* HgMgSe2 in I-42d, no. 122: PET-OMat-S (machine-learned potential) G_Hill 15.21 GPa, Hill-averaged Young's modulus 40.84 GPa, elastic constant C11 54.31 GPa, elastic constant C12 37.30 GPa, elastic constant C13 37.48 GPa, elastic constant C33 56.90 GPa
* Nb3V2W3 in Cmmm, no. 65: MACE-MPA-0 (machine-learned potential) G_Hill 69.25 GPa, Hill-averaged Young's modulus 189.1 GPa, maximum zone-centre vibrational frequency of the computational cell 248.6 cm^-1, mixing enthalpy with respect to Cmmm V5W3 and Cmmm Nb5W3 14.71 meV per atom, ν (Hill average) 0.365, polycrystalline longitudinal elastic wave velocity vl 5.245 km/s
* Zr3NbN3 in Cmcm: PET-OMat-S (machine-learned potential) G_Hill 104.5 GPa, Hill-averaged Young's modulus 268.9 GPa, ν (Hill average) 0.287, polycrystalline longitudinal elastic wave velocity vl 6.954 km/s, S-wave velocity of the polycrystalline material 3.803 km/s, θD^el 531.3 K
* Hf5NbRh4 in P4/mmm, no. 123: MACE-MPA-0 (machine-learned potential) G_Hill 44.30 GPa, Hill-averaged Young's modulus 121.9 GPa, elastic constant C11 223.1 GPa, elastic constant C12 150.6 GPa, elastic constant C13 133.8 GPa, elastic constant C33 198.0 GPa
* In4AsSb3 in C2/m, no. 12: PET-OMat-S (machine-learned potential) G_Hill 12.30 GPa, Hill-averaged Young's modulus 33.87 GPa, ν (Hill average) 0.377, polycrystalline longitudinal elastic wave velocity vl 3.031 km/s, S-wave velocity of the polycrystalline material 1.347 km/s, θD^el 149.8 K
* MnPtS4 in P2/m, no. 10: rev-vdW-DF2 (remark: doubtful: it relaxed to a cell whose proportions differ from the given one's by over 8%) G_Hill 29.61 GPa, Hill-averaged Young's modulus 73.04 GPa, maximum zone-centre vibrational frequency of the computational cell 331.2 cm^-1, maximum local spin moment 2.773 μB, ν (Hill average) 0.234
* Mo8Ru in I4/mmm, no. 139: PET-OMAD-S (machine-learned potential) G_Hill 83.35 GPa, Hill-averaged Young's modulus 226.2 GPa, elastic constant C11 392.3 GPa, elastic constant C12 199.6 GPa, elastic constant C13 198.5 GPa, elastic constant C33 396.8 GPa
* TiV2C2 in R-3m, no. 166: MACE-MPA-0 (machine-learned potential) G_Hill 128.3 GPa, Hill-averaged Young's modulus 331.1 GPa, elastic constant C11 455.1 GPa, elastic constant C12 133.0 GPa, elastic constant C13 172.1 GPa, elastic constant C33 512.1 GPa
* FrCs3H4O4 in P1, no. 1: GGA-PBEsol G_Hill 11.27 GPa, Hill-averaged Young's modulus 29.16 GPa, maximum zone-centre vibrational frequency of the computational cell 3332 cm^-1, mixing enthalpy with respect to Cmc21 FrHO and Cmc21 CsHO 0.942 meV per atom, ν (Hill average) 0.294, polycrystalline longitudinal elastic wave velocity vl 2.685 km/s
* TiTaCo2Al2Ni2 in Cm: EAM (force field) (remark: doubtful: it relaxed to a cell whose proportions differ from the given one's by over 8%) G_Hill 34.18 GPa, Hill-averaged Young's modulus 94.26 GPa, maximum zone-centre vibrational frequency of the computational cell 346.6 cm^-1, ν (Hill average) 0.379, polycrystalline longitudinal elastic wave velocity vl 4.760 km/s, S-wave velocity of the polycrystalline material 2.103 km/s
* CuIn2AsTe2 in F222, no. 22: r²SCAN G_Hill 23.84 GPa, Hill-averaged Young's modulus 61.94 GPa, ν (Hill average) 0.299, polycrystalline longitudinal elastic wave velocity vl 3.786 km/s, S-wave velocity of the polycrystalline material 2.026 km/s, θD^el 217.5 K
* Ba2MgAs2 in Cmc21, no. 36: GGA-PBEsol G_Hill 22.41 GPa, Hill-averaged Young's modulus 56.11 GPa, ν (Hill average) 0.252, polycrystalline longitudinal elastic wave velocity vl 3.782 km/s, S-wave velocity of the polycrystalline material 2.178 km/s
* Ca3Pt4Ga2 in C2/m, no. 12: GGA-PBEsol G_Hill 33.04 GPa, Hill-averaged Young's modulus 88.06 GPa, ν (Hill average) 0.333, polycrystalline longitudinal elastic wave velocity vl 3.757 km/s, S-wave velocity of the polycrystalline material 1.881 km/s, θD^el 229.4 K
* Ag2CdSiSe2Te2 in Fmm2, no. 42: GGA-PBEsol G_Hill 14.80 GPa, Hill-averaged Young's modulus 40.56 GPa, ν (Hill average) 0.370, polycrystalline longitudinal elastic wave velocity vl 3.527 km/s, S-wave velocity of the polycrystalline material 1.601 km/s, θD^el 177.7 K
* SrMg2Pt in Cmcm, no. 63: PET-MAD-S 1.6 (machine-learned potential) G_Hill 22.46 GPa, Hill-averaged Young's modulus 56.17 GPa, ν (Hill average) 0.250, polycrystalline longitudinal elastic wave velocity vl 3.499 km/s, S-wave velocity of the polycrystalline material 2.019 km/s, θD^el 228.3 K
* Cd3HgSSe3 in Amm2, no. 38: Stillinger-Weber (force field) G_Hill 29.62 GPa, Hill-averaged Young's modulus 75.50 GPa, maximum zone-centre vibrational frequency of the computational cell 342.8 cm^-1, mixing enthalpy with respect to Amm2 Cd4SSe3 and Amm2 Hg4SSe3 -2.492 meV per atom, ν (Hill average) 0.274, polycrystalline longitudinal elastic wave velocity vl 3.921 km/s
* Fe3Al in Immm: PET-OMat-S (machine-learned potential) G_Hill 47.60 GPa, Hill-averaged Young's modulus 127.2 GPa, elastic constant C11 256.9 GPa, elastic constant C12 7.83 GPa, elastic constant C13 124.9 GPa, elastic constant C33 139.8 GPa [measured: Fe3Al (D03, Fm-3m): Young's modulus = 141 GPa (298 K)]
* CaCdC4N4S4 in C2, no. 5: PET-MAD-S 1.6 (machine-learned potential) G_Hill 6.13 GPa, Hill-averaged Young's modulus 15.61 GPa, maximum zone-centre vibrational frequency of the computational cell 1955 cm^-1, ν (Hill average) 0.274, polycrystalline longitudinal elastic wave velocity vl 2.921 km/s, S-wave velocity of the polycrystalline material 1.631 km/s
* Cd4FeOTeSe3 in P1, no. 1: SevenNet-l3i5 (machine-learned potential) G_Hill 11.80 GPa, Hill-averaged Young's modulus 32.63 GPa, maximum zone-centre vibrational frequency of the computational cell 333.4 cm^-1, mixing enthalpy with respect to I-4 Cd4FeOSe4 and I-4 Cd4FeOTe4 2.259 meV per atom, ν (Hill average) 0.383, polycrystalline longitudinal elastic wave velocity vl 3.336 km/s
* PtCoNiCu3 in Cm, no. 8: MACE-MPA-0 (machine-learned potential) G_Hill 60.59 GPa, Hill-averaged Young's modulus 162.4 GPa, maximum zone-centre vibrational frequency of the computational cell 236.6 cm^-1, mixing enthalpy with respect to Amm2 PtNi2Cu3 and Amm2 PtCo2Cu3 2.600 meV per atom, ν (Hill average) 0.340, polycrystalline longitudinal elastic wave velocity vl 4.721 km/s
* Sc2NiAg in P4/mmm, no. 123: PET-OMat-S (machine-learned potential) G_Hill 35.05 GPa, Hill-averaged Young's modulus 92.85 GPa, elastic constant C11 133.1 GPa, elastic constant C12 67.37 GPa, elastic constant C13 69.77 GPa, elastic constant C33 115.4 GPa
* Cu8Al in I4/mmm, no. 139: PET-OMat-S (machine-learned potential) G_Hill 49.48 GPa, Hill-averaged Young's modulus 132.5 GPa, elastic constant C11 225.1 GPa, elastic constant C12 67.64 GPa, elastic constant C13 119.9 GPa, elastic constant C33 170.2 GPa
* CaLa4Au5 in P4/mmm: PET-OMAD-S (machine-learned potential) G_Hill 14.94 GPa, Hill-averaged Young's modulus 41.63 GPa, elastic constant C11 79.28 GPa, elastic constant C12 56.41 GPa, elastic constant C13 56.06 GPa, elastic constant C33 88.37 GPa
* Cs3KTa3BiO12 in R-3m, no. 166: MACE-MPA-0 (machine-learned potential) G_Hill 85.04 GPa, Hill-averaged Young's modulus 198.5 GPa, maximum zone-centre vibrational frequency of the computational cell 715.2 cm^-1, ν (Hill average) 0.167, polycrystalline longitudinal elastic wave velocity vl 5.239 km/s, S-wave velocity of the polycrystalline material 3.312 km/s
* chalcopyrite BeSiAs2 in I-42d: HSE G_Hill 64.43 GPa, Hill-averaged Young's modulus 154.3 GPa, elastic constant C11 148.7 GPa, elastic constant C12 52.39 GPa, elastic constant C13 52.88 GPa, elastic constant C33 151.4 GPa
* CaInGaF6 in P312: SevenNet-0 (machine-learned potential) G_Hill 10.95 GPa, Hill-averaged Young's modulus 29.34 GPa, elastic constant C11 61.44 GPa, elastic constant C12 39.30 GPa, elastic constant C13 18.86 GPa, elastic constant C33 29.99 GPa
* TiCoPtAl in I-4m2, no. 119: MACE-MPA-0 (machine-learned potential) G_Hill 73.31 GPa, Hill-averaged Young's modulus 196.3 GPa, elastic constant C11 266.8 GPa, elastic constant C12 150.7 GPa, elastic constant C13 181.4 GPa, elastic constant C33 275.8 GPa
* Cd3Hg2Zn2S7 in R3m, no. 160: GGA-PBEsol G_Hill 19.53 GPa, Hill-averaged Young's modulus 53.19 GPa, elastic constant C11 91.75 GPa, elastic constant C12 47.62 GPa
* Cd2Zn5S5Se2 in R3m: GGA-PBEsol G_Hill 26.27 GPa, Hill-averaged Young's modulus 69.84 GPa, elastic constant C11 108.0 GPa, elastic constant C12 48.40 GPa
* Ga4B2N4AsP in Cm, no. 8: GGA-PBEsol G_Hill 104.8 GPa, Hill-averaged Young's modulus 260.0 GPa, maximum zone-centre vibrational frequency of the computational cell 838.2 cm^-1, mixing enthalpy with respect to Imm2 Ga2BN2P and Imm2 Ga2BN2As 1.562 meV per atom, ν (Hill average) 0.241, hardness (Vickers, empirical estimate) 15.82 GPa
* InAl4P2As3 in Cm, no. 8: PET-OMat-S (machine-learned potential) G_Hill 38.77 GPa, Hill-averaged Young's modulus 97.83 GPa, ν (Hill average) 0.262, hardness (Vickers, empirical estimate) 5.855 GPa, polycrystalline longitudinal elastic wave velocity vl 5.769 km/s, S-wave velocity of the polycrystalline material 3.278 km/s
* Cs3Rb2CuBi2 in R-3m: HSE G_Hill 5.81 GPa, Hill-averaged Young's modulus 15.11 GPa, elastic constant C11 24.71 GPa, elastic constant C12 9.48 GPa, elastic constant C13 3.11 GPa, elastic constant C33 32.57 GPa